First-principles data

## PdPtNi₂GeSi in P4mm, -1.6% [110] uniaxial strain
DFT-HSE06 results
calculated VBM–CBM gap: 0.00 eV